Simulation summary

When CsRbSnBr4Cl2 (I-4m2) is calculated with TPSS (remark: doubtful: it includes the strain energy of another functional's geometry), the mixing energy relative to CsRbSnBr6 and CsRbSnCl6 in the F-43m structure is 2.925 meV/atom.